First-principles data

r2SCAN+rVV10 run on Ba₅Nb₄O₁₅(0001) covered by K₂SO₄(100) finished: ideal work of separation (W_sep) = 0.784 J m-2, closest atomic contact across the interface = 2.59 Å, interface dipole barrier = 0.00725 eV
r2SCAN+rVV10 run on cubic CuI(110) covered by TaAs₂(100) finished: closest atomic contact across the interface = 2.39 Å, interface dipole barrier = 0.448 eV
HSE06 with spin–orbit coupling run on In₀.₄₃₇₅Ga₀.₅₆₂₅As₀.₁₈₇₅P₀.₈₁₂₅/InAlP (25% In) grown on GaAs(001) finished: conduction band offset of In₀.₂₅Al₀.₇₅P with respect to In₀.₄₃₇₅Ga₀.₅₆₂₅As₀.₁₈₇₅P₀.₈₁₂₅ = -0.147 eV, valence band offset of In₀.₄₃₇₅Ga₀.₅₆₂₅As₀.₁₈₇₅P₀.₈₁₂₅ with respect to In₀.₂₅Al₀.₇₅P = 0.456 eV, calculated bandgap of In₀.₄₃₇₅Ga₀.₅₆₂₅As₀.₁₈₇₅P₀.₈₁₂₅ = 1.74 eV, calculated bandgap of In₀.₂₅Al₀.₇₅P = 2.05 eV
r2SCAN run on WC-type hafnium mononitride finished: ΔEf = -1.5 eV atom⁻¹; vs experiment: HfN (B1, Fm-3m): formation enthalpy = -1.91 eV/atom (298 K)
r2SCAN+rVV10 with HSE06 band edges run on SnO₂(101) on PbCl₂(101) finished: valence band offset of SnO₂ with respect to PbCl₂ = -0.529 eV, conduction band offset of SnO₂ with respect to PbCl₂ = -1.93 eV
HSE06 with spin–orbit coupling run on AlGaN (81.25% Al)/InAlN (12.5% In) grown on GaN(0001) finished: conduction band offset of In₀.₁₂₅Al₀.₈₇₅N with respect to Al₀.₈₁₂₅Ga₀.₁₈₇₅N = -0.386 eV, calculated bandgap of Al₀.₈₁₂₅Ga₀.₁₈₇₅N = 4.67 eV, calculated bandgap of In₀.₁₂₅Al₀.₈₇₅N = 4.34 eV
r2SCAN+rVV10 run on KCl(100) covered by Na₂S(110), coincidence cell 2 finished: ideal work of separation (W_sep) = 0.254 J m-2, closest atomic contact across the interface = 2.76 Å, interface dipole barrier = 0.442 eV
r2SCAN+rVV10 run on Fm-3m VN(100) on Pnma IrSi(011) finished: ideal work of separation (W_sep) = 1.98 J m-2, closest atomic contact across the interface = 1.82 Å, contact potential across the interface = -1.06 eV